Computed values

transition-state theory on optB88-vdW//r2SCAN+rVV10 (no better than guessing on published processes) predicts that the initial uptake of tetrakis(dimethylamido)hafnium after the inhibitor butanethiol (100 Pa; a full layer wherever it stays) on native tungsten oxide, modeled as amorphous WO3 with 4.1 OH groups per nm², relative to amorphous HfO2 with 6.7 OH groups per nm² (precursor pressure of 10 Pa) (remark: r2SCAN+rVV10 missed its lab check on sticking probabilities; first steps on ideal surfaces, not a film's selectivity; one patch of a glass that a learned potential made; the limits are for a further step that takes 1 s or no time; this approach missed its lab check on selectivity; uptake on HfO2 may be too low; uptake on oxidised W is rough) has a lower bound of log10 of the oxidized-W-to-HfO2 uptake-rate ratio at 150 °C of 0.0, a lower bound of log10 of the oxidized-W-to-HfO2 uptake-rate ratio at 250 °C of 0.0, a lower bound of log10 of the oxidized-W-to-HfO2 uptake-rate ratio at 350 °C of 0.0, an upper end of the estimated range of log10 of the oxidized W to HfO2 uptake rate ratio at 150 °C of 3.3, an upper end of the estimated range of log10 of the oxidized W to HfO2 uptake rate ratio at 250 °C of 4.9 and an upper end of the estimated range of log10 of the oxidized W to HfO2 uptake rate ratio at 350 °C of 5.9.